Calculated properties

DFT-r2SCAN gives an interstitial Sn atom in organosilicate glass (SiCOH) with a single methyl group per Si (q = +2, average of the lowest-energy sites of the cells) (remark: this method missed its lab check; the glass is a bond-switching model) a nearest-neighbor distance of Sn of 2.31 Å. DFT-r2SCAN gives Ga-site Sn at an a-type TED in hexagonal GaN [No. 186] (Burgers vector 1/3⟨11-20⟩, line along [0001], glide plane (1-100), core structure: 8 ring, one defect per 10.4 Å of line) a distance between Sn and its closest neighboring atom at the core, charge +1 of 2.13 Å, a Loewdin partial charge of the tin atom at the dislocation core, for overall defect charge +1 of 1.44 e, a separation between the most favourable binding site and the centre of the dislocation core in charge state +1 of 2.2 Å and an excess Voronoi volume of its most stable site in the clean dislocation core, for charge state +1 of 10.7 %.